At the r2SCAN+U+rVV10 level, MgSn2O5 [Pm] (nonmagnetic calculation) shows a heat of formation of -2.2 eV/atom.
At the r²SCAN level, Na5BO4 [I222] shows a heat of formation of -1.8 eV/atom.
According to r²SCAN, TiMo4Re2Se8 [P-1] has a heat of formation of -0.6 eV/atom.
According to r2SCAN+rVV10, CuP2 [P21/c] has a G of 60 GPa and a Young modulus of 151 GPa.
At the r2SCAN0 level, CsPO3 [P212121] shows a calculated band gap E_g of 8.3 eV.
At the r²SCAN level, Ga3Al10O17 [Cm] shows a volumetric mass density of 3.96 g cm⁻³, a formation energy ΔE_cp relative to the most competing phases of 98 meV per atom, an E_coh per atom of 5.98 eV/atom and a density of states at the Fermi level of 0.02 per eV per atom.
At the r2SCAN+U level, MgV3O4 [Pm-3m] shows a calculated smallest direct gap of 2.29 eV.
According to r²SCAN, BaCr2Te4 [Pnma] has a volumetric mass density of 6.16 g cm⁻³, a formation energy ΔE_cp relative to the most competing phases of 31 meV per atom and an E_coh per atom of 3.49 eV/atom.
At the r²SCAN level, YIn3O3 [P21/m] shows a volumetric mass density of 5.84 g cm⁻³, a formation energy ΔE_cp relative to the most competing phases of 201 meV per atom, an E_coh per atom of 4.68 eV/atom and a density of states at the Fermi level of 0.17 per eV per atom.
According to HSE, Rb2SnIrO6 [Fm-3m] has a net magnetic moment μ of 0.0 Bohr magnetons per atom.
At the r2SCAN+rVV10 level, Zn3O2S [P42/mnm] shows a volumetric mass density of 4.96 g cm⁻³, a formation energy ΔE_cp relative to the most competing phases of 86 meV per atom and an E_coh per atom of 3.65 eV/atom.
According to r2SCAN+rVV10, BaGeBi2(3 2 1) surface [I-42d] has a specific surface energy of 0.4 J m⁻².
According to r2SCAN+rVV10, BiSbSe3(2 0 -1) surface [P21/m] has a specific surface energy of 0.3 J m⁻².
Measurements on B2O3 (P3121) find a formation enthalpy of -1272 kJ/mol (hexagonal) and a cohesive energy of 6.4718 eV per atom (hexagonal, 0 K). At the the RPA on formation and cohesion (on r2SCAN's orbitals) level, B2O3-I shows a RPA-calculated E_form of -2.58 eV/atom and a RPA atomization energy per atom of 6.29 eV/atom.
At the r²SCAN level, Ba2NiThO6 [P63/mmc] shows a bulk modulus of 124 GPa.
At the r²SCAN level, LiBe2AlO4 [R-3m] shows a volumetric mass density of 3.22 g cm⁻³, a formation energy ΔE_cp relative to the most competing phases of 35 meV per atom and an E_coh per atom of 5.95 eV/atom.